[rev-vdW-DF2//r2SCAN+rVV10] NH2 adsorbed at the bare (10-10) facet of AlN, undissociated, 1.08 molecules/nm² (remark: not checked against measurements): adsorption energy (negative if bound) = -2.71 eV
[PW6B95-D3(BJ)//ωB97X-D3(BJ)] gaseous WBr4 (remark: the singlet is spin-contaminated, so the true gap may be twice this; strong spin-orbit coupling is left out): energy of the singlet relative to the triplet = 29.7 kJ/mol
[DFT (r2SCAN)] sphalerite-structure ZnO:Ca (4.17 at.% of cations), zero external stress, random alloy modelled by one Zn46Ca2O48 SQS (remark: not checked against measurements): energy relative to the wurtzite phase = 20.4 meV per formula unit
[r2SCAN-D4//ωB97X-D3(BJ)] the reactant complex of the gas-phase abstraction Ru(CH2CHCHCH2)(PhEt) + Cl → Ru(cyclo[C(CHCH3)CHCHCHCHCH])(CH2CHCHCH2) + HCl, doublet; PhEt: ethylbenzene (remark: not checked against measurements): enthalpy at 298 K relative to the separated reactants = -181.7 kJ/mol
[DFT (r2SCAN)] amorphous In-Ga-Zn oxide (In:Ga:Zn = 1:2:1), O atom (bonded to 3 In; 3.29 Å from the defect) at an O vacancy (charge +2; the missing O was bonded to 1 In and 2 Ga; nearest metals Ga at 2.0 Å, In at 2.4 Å, Ga at 2.6 Å, Zn at 2.6 Å and In at 3.2 Å) (remark: such values missed their lab check; a learned potential made the glass; includes a lasting rearrangement of the glass): quadrupole coupling C_Q of ¹⁷O = 4.76 MHz, field-gradient asymmetry η = 0.45
[RPBE + transition-state theory with r2SCAN vibrations] orthorhombic IrSi (space group Pnma, orthorhombic), Si_Ir–V_Ir defect complex (remark: the same calculation in r2SCAN missed its lab check on diffusion in compounds; the perfect crystal would probably distort at 0 K; a lower path may exist; the crystal distorts easily, so it may depend on the cell): log10 of the defect's own diffusion coefficient in cm²/s at 300 °C (along b) = -23.1
[PBE0-D3(BJ)] the gas-phase reaction AlHBr2 → AlBr + HBr (remark: the same calculation in ωB97M-V missed its lab check on main-group barriers): activation enthalpy at 298 K (one step) = 250.4 kJ/mol, activation entropy at 298 K and 1 bar (one step) = 11 J/(mol K)
[DFT (r2SCAN)] Li2AuGa (space group F-43m) (remark: not checked against measurements): squared Drude plasma energy = 61.6 eV²
[transition-state theory on r2SCAN+rVV10] pristine W(110), MoO2Cl2 adsorbed on a full inhibitor layer of butylphosphonic acid (bound by BuPO3H2 → PC4H10O3* + ½ H2; 5.4 per nm²), A = 1.48 nm², P = 10 Pa (remark: not checked against measurements; the adsorbed precursor is ionized, so this holds only at about one per cell; with estimated vibrations): log10 of the equilibrium fractional coverage by the intact molecule, ignoring reactions (400 °C) = -5.1
[PBE0-D3(BJ)//ωB97X-D3(BJ)] dissociative attachment process e + IrO2H2 → H + IrO2H⁻ in the gas phase (remark: not checked against measurements): thermochemical threshold energy at 0 K = -0.05 eV
[transition-state theory on ωB97M-V//r2SCAN+rVV10] hydroxylated monoclinic ZrO2(-111), with 4.5 bridging OH per nm², reaction Ru(tmm)(CO)3 → Ru(tmm)(CO)2* + CO (Ru(tmm)(CO)3 = tricarbonyl(trimethylenemethane)ruthenium) at a full inhibitor layer of (dimethylamino)trimethylsilane (bound by SiMe3(NMe2) + H* → SiC3H9* + C2H7N; 3.0 per nm²), less one molecule per cell,, 1.33 nm² cell, gas at 10 Pa (remark: not checked against measurements; an unconfirmed saddle; with estimated vibrations): log10 of the net rate per site in s⁻¹, ignoring competing reactions (150 °C) = -11.4, log10 of the net rate per site in s⁻¹, ignoring competing reactions (250 °C) = -9.4, log10 of the net rate per site in s⁻¹, ignoring competing reactions (350 °C) = -8.0
[r2SCAN with HSE06 band edges + a hydrogenic model with r2SCAN's band mass] tetragonal perovskite BaTiO3, Ti-site P (P_{Ti}) (remark: the perfect host is probably unstable at 0 K; the host's gap is unsure; this method missed its lab check): transition level above valence band (+1/0) = 3.31 eV, transition level below conduction band (+1/0) = 0.00 eV